First-principles data

## low-density amorphous structure of InGaZnO4 at 5.24 grams per cubic centimetre, In atom (bonded to 5 O; 3.13 Å from the defect) at an O vacancy holding one H (charge +1; as H on metal; the missing O was bonded to 2 In and 1 Ga; nearest metals In at 2.0 Å, Ga at 2.0 Å, In at 2.1 Å, Ga at 3.0 Å and In at 3.5 Å)
r2SCAN results
remark: not checked against measurements; a learned potential made the glass; without the cell's charged background, about 0.2 eV higher per unit of positive charge; with the core hole its sign may differ
initial-state In 1s binding-energy shift (relative to its element's mean in the defect-free film): 0.54 eV
initial-state In 1s binding-energy shift (relative to the same atom without the defect): 0.17 eV